DFT results

the reaction Ru(PhEt)(chd)* + O* → Ru(chd)* + cyclo[C(CH2CH3)(O)CHCHCHCHCH]* on Ru(0001) precovered with 5.0 O per nm², 1.59 nm² cell, PhEt: ethylbenzene, chd: 1,3-cyclohexadiene; rev-vdW-DF2 (remark: this method missed its lab check on clean surfaces' barriers; the clean surface's value is doubtful; only an estimate, as no saddle converged; the clean surface's cell may differ in width); ΔΔE_TS (covered − clean, each vs. gas phase) 0.84 eV